zinc-blende SiC, Pt_C center, charge +2, defect conc. 1E20 cm-3, w/o free-carrier scattering
functional: r2SCAN + T-matrix and Boltzmann transport
remark: this method missed its lab check on dopants that give free carriers
mean phonon-defect scattering rate from the mass change alone (2 THz): 4.7 ns⁻¹
mean phonon-defect scattering rate from the mass change alone (3 THz): 65 ns⁻¹
mean phonon-defect scattering rate from the mass change alone (4 THz): 860 ns⁻¹
mean phonon-defect scattering rate from the mass change alone (6 THz): 130 ns⁻¹
mean phonon-defect scattering rate from the mass change alone (8 THz): 65 ns⁻¹
mean phonon-defect scattering rate from the mass change alone (12 THz): 79 ns⁻¹